DFT results

| Compound | Symmetry | Method | Thermopower at 600 K from DMFT [uV/K] |
|---|---|---|---|
| NiMn3 | P6_3/mmc, No. 194 | r2SCAN+DMFT at 600 K with a fixed double counting, paramagnetic, with an assumed rate for phonons | -2.2 |